DFT results

HfSSe (P2/m) by PBE+D3(BJ) => shortest Se nearest-neighbour distance 2.660 Å, maximum distance from Se to its first-shell neighbors 2.661 Å
WPtSe₄ (P2/m) by rVV10 => shortest Se nearest-neighbour distance 2.559 Å, maximum distance from Se to its first-shell neighbors 2.621 Å
Mo4Se3Te5 (Pm) by r2SCAN+D3(BJ) => shortest Se nearest-neighbour distance 2.519 Å, maximum distance from Se to its first-shell neighbors 2.682 Å
TaHfSe₄ (P2/m) by PBE+D3(BJ) => shortest Se nearest-neighbour distance 2.603 Å, maximum distance from Se to its first-shell neighbors 2.656 Å
Mn₂Ge₂Se₃Te (Pm) by rev-vdW-DF2 => shortest Se nearest-neighbour distance 2.624 Å, maximum distance from Se to its first-shell neighbors 3.045 Å
ordered MoSe₀.₂₅Te₁.₇₅ (Pm) by rev-vdW-DF2 => shortest Se nearest-neighbour distance 2.555 Å, maximum distance from Se to its first-shell neighbors 2.568 Å
Bi5Sb3Se12 (Pm) by r2SCAN+D3(BJ) => shortest Se nearest-neighbour distance 2.611 Å, maximum distance from Se to its first-shell neighbors 3.200 Å
WMoSe₂Te₂ (Pm) by rev-vdW-DF2 => shortest Se nearest-neighbour distance 2.538 Å, maximum distance from Se to its first-shell neighbors 2.672 Å
Cd₃ZnS₂Se₂ (Pm) by PBE => shortest Se nearest-neighbour distance 2.497 Å, maximum distance from Se to its first-shell neighbors 2.672 Å
Cd₂Sn₄S₃Se₃ (P2/m) by PBEsol => shortest Se nearest-neighbour distance 2.741 Å, maximum distance from Se to its first-shell neighbors 2.983 Å
ordered CdS₀.₈Se₀.₂ (Cm) by r2SCAN => shortest Se nearest-neighbour distance 2.638 Å, maximum distance from Se to its first-shell neighbors 2.651 Å